Simulation summary

Task: estimate the r2SCAN+rVV10 result for NdSbSe (P4/nmm, #129).
Answer: G-modulus 38 GPa and Young's modulus 97 GPa

Task: estimate the HSE06 hybrid DFT result for NbHfO4 (I41md, #109).
Answer: computed band gap 1.52 eV

Q: What does r2SCAN meta-GGA give for ScBiO2 (P63/mmc, #194)?
A: The total magnetic moment per atom is 0.00 μB per atom.

Task: estimate the r2SCAN meta-GGA result for the (011) face of In2MgS4 (Imma, #74).
Answer: surface energy per unit area 0.61 J/m^2

Task: estimate the r2SCAN meta-GGA result for CaW2O6 (Pnma).
Answer: mass density 7.47 g cm⁻³, E_coh 6.43 eV/atom and total density of states (TDOS) at EF 0.313 per eV per atom

Task: estimate the RPBE result for the (001) face of ThCr2Si2-type Co2ScSi2.
Answer: OH adsorption energy (RPBE) -1.15 eV, ΔE_Cl (RPBE) -1.91 eV and RPBE-calculated ΔE_ads(Cl) − ΔE_ads(OH) -0.761 eV

Q: What does r2SCAN+DMFT at 600 K with a fixed double counting give for B2 NiMn (double counting: fixed, kelvin: 600)?
A: The magnetic-ion character at the poorer band edge in DMFT, set to 0 if gapless or if a wide band determines the gap is 0.00 %.

Task: estimate the r2SCAN meta-GGA result for the (210) face of RhMoP (Pnma, #62).
Answer: surface energy per unit area 1.92 J/m^2